trigonal ordered Sn₀.₂₅Si₀.₇₅(101̄0) surface (P3̄m1), 14.0 Å film with H-terminated surfaces | MACE-MPA-0 (machine-learned potential) | surface energy relative to the bulk and H2 molecules 0.033 J/m²
rhombohedral Sn₂GeSe₆ (R3̄) | LDA (remark: doubtful: it includes the strain energy of another functional's geometry) | formation energy -0.27 eV/atom
rhombohedral GaInS₃ (R3̄) | r²SCAN | mean electron effective mass 0.11 m_e
monoclinic TaVO₅ (P2₁/m) | r²SCAN | calculated smallest direct gap 2.118 eV
delta-hafnium nitride, neutral Hf vacancy, nitrogen-rich, 32 atoms/cell | SevenNet-l3i5 (machine-learned potential) | formation energy -1.48 eV
beta-tungsten disilicide(0001) surface, 4.4 Å thick | GGA-PBEsol | work function 4.49 eV; vs experimental value: WSi2 (I4/mmm): work function = 4.62 eV
orthorhombic ordered Hf₀.₅Ti₁.₅N(010) surface (Amm2), 10.4 Å thick | r²SCAN | mean distance to the nearest neighbour 2.077 Å | distance between the film's outermost nuclei 9.539 Å | shortest distance between two atoms 2.001 Å
orthorhombic VCuO₄ (Imma), Cr at the vanadium position, Cr doping level: 25% | rev-vdW-DF2 | lattice constant a 5.696 Å | lattice constant b 6.098 Å | lattice constant c 7.523 Å | mean distance from the doped site to its 2 nearest neighbours 1.638 Å | change in volume per atom -0.647 %